- gaseous RhO⁺, cation of: rhodium monoxide: ωB97M-V//ωB97X-D3(BJ) multiplicity of the electronic ground state 3
- gaseous RhCp(C2H4)(CO): ωB97M-V//PBE0-D3(BJ) ground-state spin multiplicity (2S+1) 1
- gaseous ReH(CO)5: ωB97M-V//PBE0-D3(BJ) ground-state spin multiplicity (2S+1) 1
- gaseous Si(nPr), name: propylsilicon: ωB97M-V//ωB97X-D3(BJ) multiplicity of the electronic ground state 2
- gaseous In(SiH3), name: (silyl)indium: ωB97M-V//ωB97X-D3(BJ) multiplicity of the electronic ground state 1
- gaseous NiH(EtCp): ωB97M-V//ωB97X-D3(BJ) ground-state spin multiplicity (2S+1) 3
- gaseous In(acnac), acnac: 4-methylamino-3-penten-2-onato: ωB97M-V//PBE0-D3(BJ) ground-state spin multiplicity (2S+1) 1
- gaseous TiEt⁻, anion of: ethyltitanium: ωB97M-V//ωB97X-D3(BJ) multiplicity of the electronic ground state 3
- gaseous MnO2Cl, name: chlorodioxomanganese: ωB97M-V//ωB97X-D3(BJ) (remark: a ground state's spin is unsure) multiplicity of the electronic ground state 3
- gaseous BMe: ωB97M-V//PBE0-D3(BJ) ground-state spin multiplicity (2S+1) 1
- gaseous SnEtCl, name: chloro(ethyl)tin: ωB97M-V//ωB97X-D3(BJ) multiplicity of the electronic ground state 1
- gaseous GaF2: ωB97M-V//ωB97X-D3(BJ) ground-state spin multiplicity (2S+1) 2